Calculated properties

Sr-substituted Pbca Hf0.5Zr0.5O2 (antipolar orthorhombic), Sr/(all cations) = 3.12%, compensating O vacancy site fraction = 1.56%, clamped to the polar phase's (001) plane at -2% biaxial strain, in its own lowest orientation, one quasi-random Zr16Hf15SrO63 cell by DFT (PBEsol) (remark: not checked against measurements) → relative energy with respect to the ferroelectric Pca2_1 film -42.6 meV per formula unit